formula, symmetry, method, shear modulus μ [GPa], Young's modulus (Y) [GPa]
orthorhombic CaReB4, Pbam, DFT (r2SCAN), 193, 443
orthorhombic BaBiCuSe3, Pnma, DFT (r2SCAN), 23, 58
monoclinic thorium tellurite, P2_1/c, r2SCAN+rVV10, 29, 73
CuZnS2, R3m, DFT (r2SCAN), 29, 77
trigonal La3Cu2GaO9, P-3c1, r2SCAN+U, 76, 199
hexagonal Ta2V3Si, P6_3/mmc, DFT (r2SCAN), 77, 205
cubic PtZnSn, F-43m, DFT (r2SCAN), 25, 69
orthorhombic NiCo2(AsO4)2, Cmce, r2SCAN+U, 65, 169
tetragonal Be2Si8C9, P-4m2, DFT (r2SCAN), 205, 472
Lu2CrSbO7, Imma, r2SCAN+U, 116, 291
monoclinic Sn2SiS4, P2_1, r2SCAN+rVV10, 11, 29
tetragonal FeZnGa2, P4_2/mnm, DFT (r2SCAN), 56, 140
Zn4PdO5, P2/m, DFT (r2SCAN), 41, 111
trigonal Lu2ZnS4, P-3m1, r2SCAN+rVV10, 35, 92
trigonal Os12GeSi11, P3, DFT (r2SCAN), 86, 229
ZnV2WO6, R3, r2SCAN+U, 57, 140